DFT results

crystal & symmetry & system & method & remark & result \\
\hline
CoCl2(10-14) with one added CoCl2 unit & - & reaction Co(NMe3)* + NMe3(g) → Co(NMe3)2* at the added Co atom (originally bonded to 4 Cl), 1.49 nm² cell & ωB97M-V//r²SCAN+rVV10 & not checked against measurements & reaction energy of the ligand's uptake -0.69 eV \\
the aqueous oxidation of the Ge-Si bond of GeH3-SiH3 (a cluster model of SiGe) by H2O2 with HCl & - & 3 further explicit waters, etchant at 1 mol/L, its parts already together, one-step oxidation & PBE0-D3(BJ)/SMD//B3LYP-D4 & this method missed its lab check; another saddle is lower in this method; ωB97M-V's barriers for Ge and SiGe are far above those from measured etch rates & Gibbs energy barrier at 25 °C (largest rise from the reactants or any minimum reached first) 130.2 kJ/mol; log10 of the Eyring rate per bond in s⁻¹ (25 °C, 1 mol/L of preassociated etchant) -10.0 \\
(101)-oriented α-cristobalite SiO$_2$ with a single-silanol surface concentration of 4.9 × 10¹⁴ cm⁻² & - & C atom (in C9H21O3Ti; bonded to 3 H and C; one of 6 alike) of the adsorbed product of the step O-SiMe3* + Ti(OiPr)4 → O-Ti(OiPr)3* + SiMe3(OiPr) (earlier: SiMe3(NMe2) binds at O-H and loses NMe2 as HNMe2), at a coverage of 0.61/nm² & r²SCAN ΔSCF on r²SCAN+rVV10 geometries & not checked against measurements; the product may have lower forms & core-level C 1s binding-energy shift (relative to C bonded to 3 H and C in gaseous Ti(OiPr)4) 0.09 eV; initial-state part of the C 1s shift (relative to C bonded to 3 H and C in gaseous Ti(OiPr)4) 0.67 eV; final-state (screening) part of the C 1s shift (relative to C bonded to 3 H and C in gaseous Ti(OiPr)4) -0.58 eV \\
TiAlN$_2$ & No. 141 & B$_\text{i}$ diffusion, B kicks out N and occupies its site during migration, slowest axis ∥ [001] & r²SCAN + harmonic transition-state theory & not checked against measurements; most of the impurity would be trapped at vacancies, so a measured diffusivity would be lower & log10 of the diffusivity in m²/s (100 °C) -18.2; log10 of the diffusivity in m²/s (400 °C) -12.7; log10 of the diffusivity in m²/s (800 °C) -10.2; activation energy of diffusion (Arrhenius slope at 400 °C) 0.92 eV; log10 of the diffusion prefactor D0 in m²/s (400 °C) -5.9 \\
splitting of surface-bound SiHCl$_3$ into surface-bound SiHCl$_2$ and Cl on the Ni/Si-terminated (111) face of NiSi already carrying 1.7 CH$_2$CHCH$_2$ adsorbates per square nanometer & - & lateral cell area: 1.16 nm² & r²SCAN+rVV10//rev-vdW-DF2 & the same calculation in rev-vdW-DF2 missed its lab check on clean surfaces' barriers; the saddle is mainly another motion than the bond's breaking & activation barrier from the adsorbed reactant 0.16 eV; reverse activation barrier from the separately adsorbed products 1.80 eV; energy of the transition state less that on the clean surface, both relative to the gas -0.58 eV \\
beta-gallia & No. 12 & Au on the Ga site, Ga_oct site, q = 0 & GGA-PBEsol & - & distance from Au to O (the 5th nearest O) 2.46 Å; stretching force constant between Au and O (the 5th nearest O) 2.4 eV/Å²; distance from Au to O (the 6th nearest O) 2.50 Å; stretching force constant between Au and O (the 6th nearest O) 2.5 eV/Å² \\
a free-standing (111) film of 5 cation layers cut from non-polar orthorhombic (Pbcn) Hf0.5Zr0.5O2 & - & indexed on a 4.9 × 5.7 × 5.2 Å cell, Hf and Zr in alternate planes, with 1 HF taken up on each face per 48 Å² cell & r²SCAN on r²SCAN+rVV10 geometries & not checked against measurements; it may have no barrier to the lower form; sensitive to the arrangement of H; only metastable & magnitude of the difference between its faces' vacuum levels 0.10 eV \\
amorphous In-Zn oxide (In:Zn = 1:1) & - & O atom (bonded to 1 In and 2 Zn; 3.32 Å from the defect) at an O vacancy (charge 0; the missing O was bonded to 1 In and 3 Zn; nearest metals In at 1.5 Å, Zn at 1.9 Å, Zn at 2.2 Å, Zn at 2.9 Å and Zn at 3.3 Å) & LAK on r²SCAN geometries & such values missed their lab check; a learned potential made the glass & quadrupole coupling C_Q of ¹⁷O 3.58 MHz \\